Task: estimate the r2SCAN+rVV10 result for the band of the Al-O stretch of OH bonded to Al and Zn (mixed with the Al-O stretch of OH bonded to Al and In; one mode per cell) at the reacting site after the step O-AlCl2* + H2O → O-AlCl(OH)* + HCl (earlier: AlCl3 monomer binds at O-H and loses Cl as HCl) on amorphous InGaZnO4 with 6.9 OH per nm² (1.2 nm² cell) (remark: one small patch, and a learned potential made the glass; the product may have lower forms).
Answer: average length of the bonds undergoing the stretching vibration 1.789 Å

Q: What does GGA-PBEsol give for monolayer Ga<sub>2</sub>O<sub>3</sub> in the α-In<sub>2</sub>Se<sub>3</sub> structure (in a form that is polar, but stacked as AbBaC, on its own relaxed lattice) (remark: not checked against measurements)?
A: The ΔE relative to the polar phase is 3.63 meV per 5-atom cell.